Relaxed structures from a DFT study of a Si dangling bond (backed by three N) near the interface of SiO2 on Si3N4

They can include metastable forms and reference structures, such as a clean host or a free molecule. Learned potentials proposed many of the starting structures, and made any amorphous part.

A reaction's end (H11N81O75Si97), relaxed in r2SCAN:
264
Lattice="11.3 0 0 0 11.3 0 0.0291 0.0511 25.4063" pbc="T T T"
O 6.293 10.162 0.137
Si 6.858 8.64 0.244
N 1.784 6.486 0.343
Si 3.199 9.744 0.292
O 10.488 10.609 0.314
O 8.991 5.908 0.365
N 10.705 7.88 0.423
Si 9.608 2.276 0.681
O 4.982 5.946 0.793
N 4.172 8.383 0.812
O 11.06 2.973 0.928
N 1.657 9.281 0.859
Si 1.13 2.043 1.052
Si 6.112 4.818 1.08
N 3.76 11.175 1.052
N 8.28 3.119 1.288
Si 3.463 3.851 1.328
Si 5.493 10.937 1.271
Si 9.997 6.631 1.407
N 6.247 1.063 1.615
O 2.535 2.562 1.667
N 5.073 3.535 1.725
N 9.242 0.888 1.822
N 6.613 7.991 1.837
Si 10.601 11.149 1.876
N 11.196 5.53 2
Si 1.518 6.152 1.967
Si 7.755 1.618 2.075
N 0.652 0.912 2.215
N 2.707 4.985 2.346
N 7.096 5.303 2.429
Si 5.013 8.44 2.375
Si 1.281 9.205 2.555
Si 5.5 2.181 2.729
Si 8.023 3.913 2.805
N 10.963 9.787 2.841
N 5.164 10.085 2.791
Si 3.721 11.071 2.84
N 9.138 7.12 2.901
H 10.247 9.074 2.945
Si 7.382 6.942 2.954
N 1.473 7.565 3.086
N 7.059 2.568 3.415
Si 10.969 4.633 3.449
H 3.587 6.945 3.485
N 2.352 10.227 3.469
N 4.273 1.292 3.621
N 0.866 3.448 3.742
N 9.485 3.855 3.728
N 4.387 7.518 3.704
Si 0.687 1.724 3.831
Si 2.373 4.261 3.861
H 9.691 1.826 4.075
N 10.451 1.284 4.454
Si 9.648 6.723 4.54
N 11.157 6.011 4.642
N 6.814 7.369 4.588
Si 1.337 6.933 4.743
N 2.417 5.687 4.753
N 1.935 1.164 4.912
N 3.408 3.524 5.001
Si 1.844 10.752 5.05
Si 3.525 1.861 5.136
N 8.44 5.545 5.126
H 7.398 2.462 5.228
Si 5.234 7.174 5.163
H 3.815 9.768 5.246
Si 9.035 4.008 5.458
N 0.319 10.377 5.657
Si 10.263 0.297 5.778
N 9.254 7.774 5.85
Si 7.779 6.834 5.932
N 8.067 2.7 5.969
Si 3.303 4.975 5.977
N 4.872 5.636 6.027
N 3.208 10.08 6.018
N 1.847 7.703 6.258
N 8.907 10.665 6.268
H 10.876 4.973 6.358
N 10.202 4.271 6.641
N 5.047 8.237 6.564
N 4.243 1.533 6.668
Si 4.747 11.1 6.835
Si 3.362 8.467 6.864
Si 9.277 9.069 6.906
N 10.744 0.827 7.304
N 2.274 5.156 7.386
Si 5.8 5.25 7.448
N 6.998 6.544 7.407
Si 0.337 10.602 7.367
Si 7.487 2.489 7.572
N 6.087 3.538 7.68
Si 7.944 10.88 7.731
Si 1.812 6.767 7.774
N 7.693 9.14 7.753
N 6.8 0.881 7.945
Si 6.325 8.128 7.867
N 10.747 9.258 7.949
N 1.663 0.139 8.071
Si 4.69 2.522 8.081
Si 10.285 3.761 8.235
N 0.617 3.115 8.265
Si 0.574 1.447 8.386
N 3.159 7.66 8.372
N 8.962 2.688 8.499
Si 1.972 4.037 8.643
N 4.243 10.806 8.651
N 3.289 3.077 8.884
N 4.902 5.522 8.861
N 0.567 6.933 8.959
N 8.873 11.139 9.165
Si 5.643 0.336 9.253
Si 0.232 8.595 9.309
Si 2.64 10.934 9.377
Si 4.312 6.986 9.476
N 5.622 8.123 9.48
Si 9.432 1.423 9.567
N 10.237 4.821 9.586
H 5.252 4.936 9.61
N 5.106 1.836 9.723
N 11.115 1.207 9.942
N 1.692 9.536 9.853
H 9.393 4.753 10.136
N 1.713 4.812 10.174
Si 0.244 5.714 10.218
N 6.479 10.626 10.305
Si 3.579 2.274 10.416
N 2.419 0.973 10.63
Si 8.066 11.159 10.666
N 10.906 8.678 10.901
Si 5.87 9.125 10.854
N 8.469 1.556 10.967
H 8.799 7.042 11.045
N 3.873 6.47 11.062
Si 0.681 0.839 11.354
Si 2.927 4.998 11.369
Si 1.188 9.202 11.459
N 3.676 3.455 11.72
N 11.163 6.236 11.849
Si 9.975 7.533 11.776
O 7.044 8.723 11.942
N 4.469 9.167 11.922
N 8.718 10.735 12.225
Si 3.768 7.629 12.333
N 0.973 10.664 12.275
N 2.038 7.995 12.398
Si 9.104 1.15 12.48
N 10.805 1.582 12.58
O 2.226 5.394 12.794
O 5.619 4.739 12.936
Si 1.151 6.6 12.942
Si 7.446 9.93 13.002
N 6.099 11.059 13.035
Si 4.545 3.529 13.256
N 9.626 8.152 13.334
Si 4.619 10.247 13.319
H 10.195 8.971 13.528
O 3.278 11.143 13.528
O 5.435 2.242 13.599
O 8.066 1.62 13.668
N 4.659 7.048 13.77
Si 1.718 10.744 13.801
Si 6.016 5.959 13.925
O 7.466 6.747 13.911
Si 6.53 1.139 13.958
Si 0.13 1.879 14.121
O 1.218 3.066 14.174
O 0.845 6.873 14.524
Si 8.423 7.942 14.533
O 0.918 0.553 14.628
O 3.621 3.738 14.621
O 1.551 9.417 14.679
N 7.58 9.442 14.654
N 4.854 9.55 14.905
O 10.276 2.19 15.19
O 6.197 5.157 15.336
Si 4.526 7.921 15.258
Si 2.261 3.284 15.41
O 6.409 0.531 15.475
Si 1.542 8.014 15.464
Si 6.296 10.191 15.636
O 3.06 7.622 15.855
O 9.124 7.776 15.978
O 2.438 1.867 16.238
O 5.651 7.408 16.338
O 1.534 4.356 16.445
Si 6.342 5.974 16.721
Si 10.249 1.996 16.788
O 10.514 5.792 16.819
O 0.812 8.24 16.88
O 8.753 1.556 17.143
Si 9.315 6.788 17.239
O 6.166 9.961 17.248
O 0.089 0.963 17.259
O 7.839 6.093 17.338
Si 1.696 0.896 17.364
Si 0.221 4.664 17.393
O 10.586 3.366 17.543
O 1.974 10.573 17.478
O 5.476 5.149 17.768
Si 1.216 9.255 18.093
O 4.687 2.802 18.373
Si 7.981 1.794 18.533
O 7.284 3.259 18.586
Si 5.838 10.777 18.616
O 6.841 0.709 18.705
O 2.262 1.578 18.727
Si 5.808 3.916 18.743
O 9.682 7.501 18.665
O 11.093 9.709 18.732
O 4.381 0.169 18.753
O 0.606 5.106 18.887
Si 3.828 1.65 19.126
O 2.093 8.399 19.187
Si 9.983 8.845 19.542
O 9.064 1.498 19.689
O 8.561 9.573 19.768
O 6.032 9.846 19.936
O 5.742 4.612 20.195
O 3.834 6.557 20.202
Si 0.735 4.976 20.49
Si 2.504 7.468 20.469
O 3.923 2.115 20.672
O 1.833 3.809 20.722
O 1.312 6.443 20.928
Si 7.372 9.847 20.852
Si 4.834 5.612 21.086
O 10.608 8.747 21.051
Si 8.971 0.998 21.226
O 10.645 4.555 21.274
Si 3.128 3.245 21.509
O 7.67 11.333 21.484
O 10.243 0.073 21.598
O 2.882 8.455 21.711
O 8.949 2.417 22.014
O 3.98 4.548 21.973
O 5.783 6.542 21.983
O 7.268 8.72 22.014
Si 10.836 9.966 22.129
Si 10.029 3.56 22.444
O 1.115 10.269 22.36
O 2.651 2.462 22.816
Si 6.801 7.414 22.877
Si 2.181 9.203 22.949
O 11.269 2.686 22.98
O 8.085 6.501 23.28
O 10.119 9.474 23.489
Si 1.389 2.942 23.671
O 9.316 4.334 23.684
O 1.433 4.625 23.742
O 1.261 8.144 23.775
O 3.661 6.559 23.999
O 3.213 9.824 24.048
Si 8.319 5.371 24.433
N 6.099 7.8 24.394
Si 2.522 5.515 24.572
H 9.511 1.838 24.718
O 1.475 1.886 24.9
O 6.902 4.782 25.013
Si 4.687 7.183 25.13
Si 9.947 9.285 25.08
O 3.341 4.255 25.184
Si 1.058 7.998 25.368
O 8.43 8.898 25.354

A reaction's end (H11N81O75Si97), relaxed in HSE06:
264
Lattice="11.3 0 0 0 11.3 0 0.0291 0.0511 25.4063" pbc="T T T"
O 6.301 10.148 0.143
Si 6.865 8.629 0.245
Si 3.215 9.731 0.311
O 10.494 10.59 0.328
O 9.011 5.9 0.361
N 1.791 6.477 0.354
N 10.717 7.872 0.438
Si 9.631 2.258 0.7
O 4.998 5.923 0.792
N 4.192 8.371 0.815
N 1.676 9.27 0.881
O 11.08 2.955 0.952
Si 1.151 2.033 1.066
Si 6.13 4.8 1.083
N 3.777 11.147 1.092
N 8.298 3.101 1.298
Si 3.48 3.839 1.332
Si 5.508 10.914 1.288
Si 10.009 6.618 1.411
N 6.267 1.04 1.626
O 2.555 2.551 1.683
N 5.09 3.518 1.727
N 9.263 0.877 1.831
N 6.625 7.967 1.83
Si 10.62 11.133 1.886
N 11.203 5.514 2.01
Si 1.523 6.139 1.975
Si 7.774 1.602 2.081
N 0.677 0.888 2.217
N 2.715 4.97 2.342
N 7.112 5.287 2.43
Si 5.032 8.42 2.377
Si 1.303 9.198 2.577
Si 5.518 2.16 2.726
Si 8.034 3.898 2.808
N 5.203 10.059 2.803
N 9.148 7.112 2.897
H 10.271 9.06 2.944
N 10.982 9.777 2.855
Si 3.755 11.024 2.886
Si 7.393 6.927 2.953
N 1.472 7.549 3.083
N 7.074 2.551 3.417
Si 10.978 4.621 3.461
H 3.619 6.893 3.469
N 2.382 10.187 3.514
N 4.305 1.269 3.634
N 0.873 3.426 3.743
N 9.489 3.85 3.743
N 4.401 7.489 3.688
Si 0.706 1.695 3.829
Si 2.377 4.24 3.85
H 9.73 1.882 4.106
N 10.463 1.281 4.448
Si 9.651 6.719 4.532
N 11.157 5.999 4.646
N 6.82 7.381 4.578
N 2.409 5.666 4.733
Si 1.34 6.919 4.727
N 1.958 1.141 4.903
N 3.427 3.524 4.995
Si 3.521 1.861 5.105
N 8.432 5.557 5.109
Si 1.89 10.717 5.1
H 7.416 2.461 5.202
Si 5.238 7.204 5.157
Si 9.025 4.024 5.46
N 0.322 10.411 5.672
Si 10.28 0.307 5.778
N 9.259 7.779 5.843
Si 7.78 6.85 5.919
N 8.061 2.712 5.961
Si 3.305 4.987 5.96
N 4.865 5.662 6.017
N 1.855 7.694 6.214
N 3.066 10.139 6.24
N 8.917 10.68 6.272
H 10.836 5.012 6.373
H 5.548 10.665 6.424
N 5.059 8.271 6.551
N 4.174 1.53 6.682
N 10.165 4.31 6.659
Si 3.351 8.52 6.796
Si 9.289 9.083 6.891
Si 4.275 11.128 6.97
N 10.727 0.848 7.316
N 2.282 5.166 7.372
Si 5.79 5.269 7.428
N 6.998 6.553 7.392
Si 0.349 10.636 7.379
Si 7.466 2.487 7.55
N 6.061 3.541 7.648
Si 1.831 6.788 7.742
N 7.688 9.159 7.732
Si 7.975 10.893 7.744
Si 6.322 8.133 7.846
N 6.792 0.868 7.914
N 10.754 9.28 7.948
N 1.627 0.206 8.138
Si 4.675 2.544 8.084
Si 10.251 3.793 8.246
N 0.584 3.155 8.269
N 3.166 7.688 8.325
Si 0.529 1.492 8.408
N 8.926 2.712 8.505
Si 1.956 4.061 8.629
N 4.21 10.842 8.696
N 4.905 5.54 8.847
N 3.264 3.084 8.878
N 0.584 6.947 8.939
Si 5.659 0.368 9.231
N 8.873 11.159 9.182
Si 0.238 8.601 9.296
Si 4.3 7.013 9.437
Si 2.589 10.968 9.428
N 5.618 8.145 9.459
Si 9.407 1.454 9.576
N 10.221 4.858 9.59
H 5.278 4.982 9.605
N 5.091 1.856 9.704
N 1.688 9.546 9.859
N 11.086 1.262 9.966
H 9.378 4.822 10.143
N 1.709 4.83 10.161
Si 0.247 5.739 10.201
N 6.465 10.647 10.291
Si 3.561 2.294 10.411
N 2.405 0.992 10.663
Si 8.049 11.178 10.672
Si 5.871 9.136 10.837
N 10.905 8.678 10.887
N 8.441 1.574 10.973
N 3.865 6.49 11.029
H 8.801 7.035 11.038
Si 2.928 5.02 11.345
Si 0.65 0.855 11.366
Si 1.174 9.208 11.458
N 3.668 3.473 11.706
N 11.171 6.251 11.837
Si 9.975 7.535 11.766
O 7.053 8.743 11.914
N 4.476 9.167 11.907
N 8.707 10.756 12.225
Si 3.767 7.634 12.311
N 0.95 10.672 12.268
N 2.041 8.014 12.393
Si 9.084 1.168 12.483
N 10.788 1.589 12.589
O 2.236 5.418 12.774
O 5.602 4.737 12.933
Si 1.157 6.616 12.929
Si 7.443 9.935 12.993
N 6.093 11.059 13.024
Si 4.526 3.532 13.25
N 9.612 8.163 13.316
Si 4.619 10.237 13.306
H 10.18 8.979 13.517
O 3.271 11.117 13.506
O 5.409 2.238 13.584
O 8.041 1.639 13.661
N 4.659 7.052 13.747
Si 1.71 10.744 13.787
Si 6.512 1.143 13.945
Si 6.011 5.961 13.91
O 7.457 6.752 13.887
Si 0.117 1.879 14.129
O 1.175 3.088 14.201
O 0.843 6.886 14.508
Si 8.413 7.94 14.515
O 0.94 0.57 14.611
O 3.594 3.728 14.607
N 7.573 9.441 14.642
O 1.521 9.428 14.671
N 4.855 9.545 14.889
O 10.25 2.14 15.192
Si 4.524 7.918 15.237
O 6.201 5.162 15.318
Si 2.241 3.292 15.418
O 6.398 0.531 15.458
Si 1.538 8.024 15.452
Si 6.29 10.193 15.621
O 3.056 7.631 15.823
O 9.113 7.761 15.957
O 2.419 1.88 16.248
O 5.638 7.399 16.322
O 1.534 4.372 16.453
Si 6.336 5.97 16.707
Si 10.244 1.984 16.792
O 10.508 5.801 16.832
O 0.831 8.244 16.878
O 8.756 1.546 17.166
Si 9.301 6.793 17.233
O 6.159 9.969 17.233
O 0.091 0.966 17.272
O 7.827 6.101 17.33
Si 1.696 0.899 17.375
Si 0.213 4.667 17.392
O 10.581 3.369 17.509
O 1.971 10.578 17.487
O 5.479 5.126 17.742
Si 1.223 9.253 18.098
O 4.692 2.796 18.387
Si 7.98 1.787 18.55
O 7.283 3.249 18.594
Si 5.842 10.771 18.612
O 6.845 0.699 18.706
O 2.273 1.571 18.733
Si 5.811 3.913 18.738
O 9.659 7.514 18.654
O 11.097 9.694 18.734
O 4.39 0.165 18.759
O 0.592 5.08 18.892
Si 3.836 1.643 19.136
O 2.099 8.402 19.192
Si 9.98 8.844 19.544
O 9.054 1.496 19.712
O 8.564 9.575 19.777
O 6.04 9.836 19.926
O 5.748 4.632 20.175
O 3.838 6.568 20.213
Si 0.739 4.965 20.493
Si 2.505 7.471 20.476
O 3.924 2.104 20.68
O 1.843 3.809 20.725
O 1.313 6.437 20.911
Si 7.371 9.841 20.855
Si 4.841 5.615 21.081
O 10.604 8.744 21.052
Si 8.97 0.986 21.244
O 10.655 4.542 21.282
Si 3.135 3.241 21.511
O 7.666 11.323 21.493
O 10.237 0.057 21.612
O 2.868 8.452 21.723
O 8.965 2.403 22.033
O 3.998 4.54 21.957
O 5.791 6.534 21.982
O 7.264 8.71 22.009
Si 10.835 9.953 22.139
O 1.112 10.258 22.371
Si 10.041 3.551 22.453
O 2.66 2.466 22.82
Si 6.807 7.404 22.877
O 11.284 2.689 22.997
Si 2.181 9.203 22.968
O 8.086 6.489 23.282
O 10.127 9.459 23.501
Si 1.404 2.946 23.683
O 9.323 4.331 23.681
O 1.45 4.624 23.753
O 1.27 8.146 23.799
O 3.671 6.548 24.016
O 3.212 9.826 24.066
Si 8.331 5.364 24.435
N 6.108 7.789 24.395
Si 2.535 5.508 24.589
H 9.541 1.831 24.732
O 1.496 1.896 24.913
O 6.923 4.766 25.022
Si 4.704 7.167 25.139
Si 9.955 9.27 25.091
O 3.348 4.241 25.191
Si 1.071 7.994 25.39
O 8.438 8.887 25.357

A reaction's end (H11N81O75Si97), relaxed in HSE06:
264
Lattice="11.3 0 0 0 11.3 0 0.0291 0.0511 25.4063" pbc="T T T"
O 6.349 10.171 0.139
Si 6.911 8.649 0.236
O 9.066 5.918 0.343
Si 3.264 9.763 0.309
O 10.55 10.607 0.33
N 1.87 6.516 0.354
N 10.774 7.898 0.418
Si 9.698 2.277 0.697
O 5.039 5.946 0.792
N 4.242 8.399 0.805
N 1.731 9.3 0.894
O 11.143 2.976 0.968
Si 1.214 2.05 1.069
Si 6.176 4.827 1.08
N 3.829 11.17 1.106
N 8.358 3.119 1.281
Si 3.536 3.862 1.333
Si 5.561 10.932 1.291
Si 10.066 6.649 1.383
N 6.323 1.058 1.632
O 2.619 2.569 1.682
N 5.145 3.54 1.731
N 9.325 0.899 1.827
N 6.668 7.984 1.818
Si 10.682 11.153 1.886
N 11.276 5.553 1.973
Si 1.598 6.173 1.973
Si 7.834 1.625 2.07
N 0.748 0.899 2.216
N 2.776 4.99 2.353
N 7.171 5.314 2.413
Si 5.08 8.438 2.37
Si 1.369 9.226 2.594
Si 5.576 2.183 2.731
Si 8.103 3.93 2.786
N 5.262 10.075 2.806
Si 7.446 6.953 2.943
N 9.203 7.172 2.852
H 10.334 9.077 2.923
N 11.043 9.8 2.863
Si 3.817 11.041 2.905
N 1.545 7.574 3.088
N 7.142 2.579 3.402
Si 11.063 4.653 3.413
H 3.66 6.913 3.456
N 2.451 10.201 3.55
N 4.372 1.288 3.657
N 0.942 3.442 3.734
N 9.579 3.9 3.692
N 4.44 7.509 3.678
Si 0.774 1.709 3.826
Si 2.447 4.247 3.863
H 9.801 1.927 4.117
N 10.527 1.298 4.426
Si 9.714 6.783 4.477
N 11.21 6.034 4.603
N 6.848 7.43 4.563
N 2.457 5.671 4.747
Si 1.398 6.935 4.729
N 2.008 1.15 4.922
N 3.48 3.52 5.031
N 8.478 5.639 4.994
Si 3.573 1.848 5.141
H 7.552 2.646 5.083
Si 1.966 10.729 5.146
Si 5.27 7.236 5.152
Si 9.165 4.181 5.397
Si 10.33 0.281 5.72
N 0.392 10.408 5.698
N 9.317 7.781 5.821
N 8.157 2.952 5.857
Si 7.824 6.882 5.881
Si 3.342 4.995 5.983
N 4.892 5.697 6.019
N 1.888 7.703 6.232
N 8.978 10.624 6.152
N 3.157 10.16 6.297
H 10.924 5.16 6.435
H 6.361 0.943 6.562
N 5.085 8.304 6.554
N 4.202 1.465 6.729
N 10.219 4.478 6.675
Si 3.38 8.52 6.84
Si 9.291 9.078 6.854
N 10.656 0.843 7.282
N 7.018 1.022 7.331
Si 4.165 11.106 7.319
Si 7.578 2.647 7.395
N 2.301 5.162 7.384
Si 5.823 5.288 7.419
N 7.039 6.57 7.36
Si 0.285 10.628 7.402
N 6.089 3.552 7.626
Si 7.991 10.943 7.574
N 7.689 9.201 7.655
Si 1.84 6.785 7.763
Si 6.348 8.155 7.834
N 10.675 9.277 7.964
Si 4.738 2.5 8.103
N 1.511 0.205 8.205
Si 10.275 3.867 8.236
N 0.579 3.153 8.259
Si 0.415 1.497 8.414
N 3.174 7.675 8.355
N 8.931 2.811 8.471
Si 1.979 4.033 8.625
N 4.933 5.525 8.84
N 3.304 3.067 8.879
N 0.559 6.916 8.933
N 3.811 10.608 8.998
N 8.657 11.317 9.102
Si 5.349 11.311 9.182
Si 0.091 8.537 9.316
Si 4.316 6.986 9.443
N 5.645 8.101 9.456
Si 9.283 1.545 9.575
N 5.048 1.639 9.617
N 10.205 4.884 9.61
H 5.306 4.958 9.591
Si 2.291 10.929 9.59
N 1.44 9.497 9.911
N 10.949 1.283 9.968
H 9.448 4.666 10.24
N 1.712 4.804 10.155
Si 0.252 5.717 10.22
N 6.369 10.572 10.296
Si 3.531 2.215 10.389
Si 7.892 11.247 10.623
N 2.236 1.027 10.731
N 10.725 8.542 10.905
Si 5.849 9.056 10.867
N 8.319 1.635 10.975
N 3.857 6.46 11.029
H 8.681 6.803 11.208
Si 2.936 4.977 11.332
Si 0.508 0.874 11.39
Si 0.976 9.136 11.501
N 3.677 3.422 11.677
Si 9.876 7.381 11.83
N 11.148 6.16 11.875
O 7.03 8.694 11.948
N 4.445 9.104 11.922
N 8.613 10.778 12.151
Si 3.701 7.597 12.315
N 0.795 10.636 12.269
N 1.958 7.971 12.384
Si 8.985 1.174 12.467
N 10.684 1.602 12.601
O 2.246 5.381 12.765
Si 1.134 6.549 12.947
O 5.558 4.714 12.951
Si 7.402 9.928 12.98
N 6.032 11.033 13.026
Si 4.484 3.502 13.245
Si 4.564 10.193 13.304
N 9.565 8.083 13.359
O 3.181 11.028 13.472
O 5.35 2.207 13.598
H 10.178 8.866 13.553
O 7.976 1.613 13.678
N 4.585 7.02 13.768
Si 1.612 10.703 13.765
Si 5.943 5.938 13.938
O 7.381 6.743 13.936
Si 6.447 1.113 13.956
Si 0.052 1.875 14.13
O 1.121 3.076 14.185
O 0.83 6.822 14.528
Si 8.352 7.928 14.547
O 0.884 0.563 14.586
O 3.542 3.707 14.594
N 7.545 9.449 14.637
O 1.399 9.392 14.659
N 4.817 9.526 14.895
O 10.21 2.151 15.213
Si 4.475 7.905 15.247
O 6.139 5.136 15.344
Si 2.189 3.276 15.403
O 6.339 0.514 15.47
Si 1.482 7.998 15.457
Si 6.252 10.177 15.625
O 3.006 7.651 15.841
O 9.046 7.766 15.996
O 2.374 1.865 16.233
O 5.59 7.386 16.332
O 1.482 4.355 16.44
Si 6.287 5.959 16.724
Si 10.217 1.976 16.81
O 10.451 5.783 16.844
O 0.787 8.218 16.89
O 8.729 1.529 17.171
O 6.138 9.952 17.24
O 0.064 0.95 17.275
Si 9.252 6.782 17.258
Si 1.669 0.883 17.368
Si 0.176 4.66 17.397
O 7.777 6.088 17.352
O 10.556 3.353 17.543
O 1.948 10.561 17.467
O 5.427 5.126 17.765
Si 1.21 9.237 18.093
O 4.673 2.781 18.381
Si 7.954 1.783 18.552
O 7.259 3.245 18.579
Si 5.827 10.759 18.617
O 6.822 0.693 18.715
O 2.257 1.553 18.724
Si 5.786 3.903 18.74
O 9.631 7.502 18.675
O 11.091 9.682 18.737
O 4.371 0.147 18.764
O 0.586 5.092 18.884
Si 3.819 1.628 19.131
O 2.107 8.402 19.183
Si 9.972 8.839 19.549
O 9.034 1.51 19.712
O 8.566 9.59 19.772
O 6.039 9.836 19.938
O 5.748 4.616 20.182
O 3.861 6.581 20.216
Si 0.752 4.976 20.483
Si 2.524 7.481 20.472
O 3.917 2.101 20.671
O 1.857 3.819 20.71
O 1.333 6.445 20.904
Si 7.378 9.851 20.855
Si 4.858 5.62 21.083
O 10.605 8.747 21.054
Si 8.98 0.993 21.241
O 10.674 4.549 21.278
Si 3.146 3.251 21.501
O 7.678 11.329 21.501
O 10.255 0.066 21.587
O 2.893 8.47 21.714
O 8.996 2.404 22.038
O 4.004 4.55 21.956
O 5.823 6.53 21.98
O 7.287 8.714 22.004
Si 10.858 9.967 22.124
O 1.137 10.273 22.349
Si 10.069 3.557 22.452
O 2.681 2.481 22.816
Si 6.839 7.407 22.87
O 11.318 2.709 23.003
Si 2.216 9.234 22.959
O 8.123 6.498 23.269
O 10.16 9.492 23.496
Si 1.437 2.968 23.688
O 9.353 4.337 23.678
O 1.488 4.645 23.767
O 1.316 8.178 23.801
O 3.724 6.563 24.005
O 3.243 9.864 24.061
Si 8.371 5.379 24.427
N 6.152 7.805 24.389
Si 2.587 5.529 24.587
H 9.624 1.845 24.731
O 1.54 1.914 24.915
O 6.963 4.787 25.018
Si 4.747 7.189 25.135
Si 10.003 9.294 25.085
O 3.397 4.262 25.193
Si 1.132 8.027 25.393
O 8.487 8.906 25.359
